Computed values

TcPt3O6 (Cmmm) was studied in r2SCAN+rVV10, where its DOS within ~0.2 eV of EF equals 0.321 states/eV per atom.

Within LDA, MoCoSi (F-43m) is found to have a DOS within ~0.2 eV of EF of 1.537 states/eV per atom, a ⟨vF⟩ of 1.857 10⁵ m/s and a max. atomic spin moment ms of 0.001 μ_B.

Within r2SCAN+rVV10, Ru2Cu3 (R-3m) is found to have a DOS within ~0.2 eV of EF of 0.750 states/eV per atom.

Within rVV10, ordered Tl2S0.5Se0.5 (C2/m) ((010) in-plane biaxial strain of -0.8%) is found to have a DOS within ~0.2 eV of EF of 0.064 states/eV per atom, an E(ε) − E(0) of 0.508 meV per atom and an average in-plane stress (σxx + σyy)/2 (tensile > 0) of -0.322 GPa.